DFT results

compound  space group  case  method  remark  result
MoReS2Se2  Cm  sheet, 2 layers  rev-vdW-DF2  -  average DOS within approximately ±0.2 eV of the Fermi level 0.437 states/eV per atom
Hf2TiCN2  Imm2  (010) slab, film thickness 6.8 Å  DFT-r2SCAN  -  average DOS within approximately ±0.2 eV of the Fermi level 0.273 states/eV per atom
Cu2GaBi  P-6m2  (11-20) surface, 8.1 Å film  PW91  -  average DOS within approximately ±0.2 eV of the Fermi level 0.534 states/eV per atom
Ir2Cu  I4/mcm  (101) slab, film thickness 5.3 Å  RPBE  -  average DOS within approximately ±0.2 eV of the Fermi level 1.204 states/eV per atom
Au3Mg2  P-3m1  (0001) slab, film thickness 16.8 Å  PBE+D3(BJ)  doubtful  average DOS within approximately ±0.2 eV of the Fermi level 0.376 states/eV per atom
NaCl-type ThSb  -  -  r²SCAN+rVV10  -  average DOS within approximately ±0.2 eV of the Fermi level 0.693 states/eV per atom; Fermi-surface average of v_F 6.406 10⁵ m/s
TiN  -  (110) slab, film thickness 4.5 Å  DFT-PBE  -  average DOS within approximately ±0.2 eV of the Fermi level 0.543 states/eV per atom
AuPt  -  (110)-oriented film, roughly 8 Å in thickness, outermost Au sites occupied by Li  DFT (LDA)  -  average DOS within approximately ±0.2 eV of the Fermi level 0.502 states/eV per atom
ScRuGe  P-62m  -  DFT-PBEsol  -  average DOS within approximately ±0.2 eV of the Fermi level 0.298 states/eV per atom
PtSi  -  (100) film, about 11 Å thick  PW91  -  average DOS within approximately ±0.2 eV of the Fermi level 0.277 states/eV per atom
VSb2  I4/mcm  (101) slab, film thickness 6.3 Å  DFT-r2SCAN  doubtful  average DOS within approximately ±0.2 eV of the Fermi level 0.509 states/eV per atom; spin polarization near E_F 15.40 %; maximum local spin moment 1.773 μB
Hf2TiN3  I4/mmm  (001) surface, 13.5 Å film  DFT-PBEsol  -  average DOS within approximately ±0.2 eV of the Fermi level 0.361 states/eV per atom